DFT results

1. Si–N bond cleavage in the silicon nitride cluster model Si(NHSiH3)3-NH2 by two HF molecules in aqueous solution, 3 further explicit waters, etchant at 1 mol/L, its parts already together, associative path: LC-ωPBE-D3(BJ)/SMD//B3LYP-D4 (remark: this method missed its lab check) relative Gibbs energy of the intermediate adduct (25 °C, separated reactants taken as zero) -39.0 kJ/mol